{"compound": "benzaldehyde adsorbed on diamond(100)-(2×1), with one H on each dimer atom", "system": "coverage 0.99 per nm², intact", "method": "r2SCAN+rVV10", "remark": "not checked against measurements", "adsorption energy, negative when adsorption is favourable [eV]": -0.55}
{"compound": "AlH₂(acetylacetonate) adsorbed on Al/Ir-terminated IrAl(110)", "system": "acac: acetylacetonate", "method": "rev-vdW-DF2", "remark": "this method missed its lab check; a bond is so stretched that an adsorbate may be little more than its pieces", "surface binding energy of the adsorbate, E_b (negative if bound) [eV]": -3.68, "formation energy taking Al(s), CH₄(g), H₂O(g) and H₂(g) as the reference states [eV]": 0.55}
{"compound": "SiCl4 adsorbed on Cu(100), with half a layer of Cl in fourfold hollows (c(2×2))", "system": "not dissociated, surface concentration 0.99E14 cm-2", "method": "rev-vdW-DF2", "remark": "not checked against measurements", "adsorption energy, negative when adsorption is favourable [eV]": -0.33}
{"compound": "Mo₂N(001) slab (β phase, Mo/N termination) with MoOCl₂ adsorbed", "method": "RPBE//rev-vdW-DF2", "remark": "the same calculation in rev-vdW-DF2 missed its lab check; some starts fell apart, so it may be short-lived", "surface binding energy of the adsorbate, E_b (negative if bound) [eV]": -3.25, "formation energy taking Mo(s), HCl(g), H₂O(g) and H₂(g) as the reference states [eV]": -2.68}
{"compound": "CO₂/α-quartz SiO₂(0001) (bare, Si–O–Si-terminated)", "system": "not dissociated, surface concentration 0.70E14 cm-2", "method": "HSE06-D3//r2SCAN+rVV10", "remark": "not checked against measurements", "adsorption energy, negative when adsorption is favourable [eV]": -0.22}
{"compound": "HNMe2 adsorbed on bare cubic TaN(100), distorted", "system": "not dissociated, surface concentration 0.65E14 cm-2", "method": "vdW-DF2", "remark": "the same calculation in r2SCAN+rVV10 missed its lab check; the thin slab distorts; the surface is metastable, as it has a lower form", "adsorption energy, negative when adsorption is favourable [eV]": -1.28}
{"compound": "SiH4 adsorbed on bare In0.5Ga0.5As(110)", "system": "coverage 0.69 per nm², intact", "method": "RPBE-D3//r2SCAN+rVV10", "remark": "the same calculation in r2SCAN+rVV10 missed its lab check; the alloy is an ordered stand-in", "adsorption energy, negative when adsorption is favourable [eV]": -0.25}
{"compound": "imidazole adsorbed on TiN(111), with a full layer of O in the places of the next N", "system": "not dissociated, surface concentration 1.08E14 cm-2", "method": "vdW-DF2", "remark": "not checked against measurements; an idealized termination; a bond of the surface opens", "adsorption energy, negative when adsorption is favourable [eV]": -1.42}
{"compound": "cyclo[CH2CH2CH2CH2CHCH] adsorbed on Si-terminated C49-TiSi2(021) (axes a < c < b)", "method": "optB88-vdW//rev-vdW-DF2", "remark": "the same calculation in rev-vdW-DF2 missed its lab check", "surface binding energy of the adsorbate, E_b (negative if bound) [eV]": -1.18, "E_form using CH₄ gas and H₂ gas as references [eV]": 4.04}
{"compound": "MeOH adsorbed on amorphous Si3N4 with 4.3 NH2 and 4.3 NH per nm²", "system": "not dissociated, surface concentration 0.86E14 cm-2", "method": "HSE06-D3//r2SCAN+rVV10", "remark": "not checked against measurements; one small patch, and a learned potential made the glass; the surface is metastable, as it has a lower form", "adsorption energy, negative when adsorption is favourable [eV]": -0.76}
{"compound": "cyclo[C(C(CH₂)(CH₃))CHCHC(CH₃)CHCH]/Ru(101̄1) adsorption system", "method": "RPBE//rev-vdW-DF2", "remark": "the same calculation in rev-vdW-DF2 missed its lab check", "surface binding energy of the adsorbate, E_b (negative if bound) [eV]": -1.53, "E_form using CH₄ gas and H₂ gas as references [eV]": 9.72}
{"compound": "WCl₆/Ir(111), clean surface", "system": "not dissociated, surface concentration 0.98E14 cm-2", "method": "r2SCAN+rVV10", "remark": "this method missed its lab check; at best metastable, as a reacted form is lower in r2SCAN+rVV10", "adsorption energy, negative when adsorption is favourable [eV]": -3.13}
{"compound": "HfCl₄ on the hydroxylated (111) surface of cubic bixbyite Y₂O₃, 3.1 bridging OH nm⁻²", "system": "not dissociated, surface concentration 0.52E14 cm-2", "method": "RPA+rSE@PBEsol//r2SCAN+rVV10", "remark": "not checked against measurements; at best metastable, as a reacted form is lower in r2SCAN+rVV10; a bond of the surface opens", "adsorption energy, negative when adsorption is favourable [eV]": -3.59}
{"compound": "CH₃C(CH₃)NH on Mo(110)", "method": "r2SCAN+rVV10//rev-vdW-DF2", "remark": "the same calculation in rev-vdW-DF2 missed its lab check", "surface binding energy of the adsorbate, E_b (negative if bound) [eV]": -2.29, "formation energy relative to CH₄(g), NH₃(g) and H₂(g) [eV]": 1.23}
{"compound": "HMe-amd adsorbed on Co(0001)", "system": "HMe-amd: N,N'-dimethylacetamidine", "method": "r2SCAN+rVV10//rev-vdW-DF2", "remark": "the same calculation in rev-vdW-DF2 missed its lab check", "surface binding energy of the adsorbate, E_b (negative if bound) [eV]": -1.77, "formation energy relative to CH₄(g), NH₃(g) and H₂(g) [eV]": 3.37}
{"compound": "adsorbed O₂ on the hydroxylated (001) surface of monoclinic HfO₂, with 7.6 bridging OH groups per nm²", "system": "not dissociated, surface concentration 0.95E14 cm-2", "method": "RPBE-D3//r2SCAN+rVV10", "remark": "not checked against measurements", "adsorption energy, negative when adsorption is favourable [eV]": -0.10}